First-principles data

compound	space group	case	method	result
MgV2O5	Cmcm, #63	+2.4% uniaxial strain along [001]	HSE12	net moment 0.2 μB/atom
MoNi3	Pm-3n, #223	-	PET-OMat-S (machine-learned potential)	energy of formation 0.0 eV/atom
HfRu3C	Pm-3m	+1.6% biaxial strain in the (110) plane	DFT (r2SCAN)	density of states within about 0.2 eV of the Fermi level 0.281 states/eV per atom; energy relative to the unstrained cell 11.60 meV/atom; mean in-plane stress, positive in tension 8.540 GPa
MnCoBi3	Cmmm, #65	-	SOGGA11	net moment 0.8 μB/atom
RhCo2Cu2Al	Imm2, #44	-	vdW-DF	net moment 0.5 μB/atom
KGaGeO4	I-4, #82	-	PBEsol+D3(BJ)	elastic constant C33 58.66 GPa; elastic constant C44 18.72 GPa; Poisson's ratio (Hill average) 0.294; longitudinal speed of sound in a polycrystal 4.671 km/s; transverse speed of sound in a polycrystal 2.523 km/s; elastic Debye temperature 338.3 K
Ga2Al2P3Sb	R3m, #160	-	evGW0@r2SCAN	computed band gap 1.2 eV
HfS2I2	P-1, #2	-	HSE06+D3	density 5.278 g/cm³; mean distance to the nearest neighbour 2.497 Å; lattice constant a 7.114 Å; lattice constant b 7.128 Å; lattice constant c 7.998 Å; mean distance from the S site to its first shell of neighbours 2.047 Å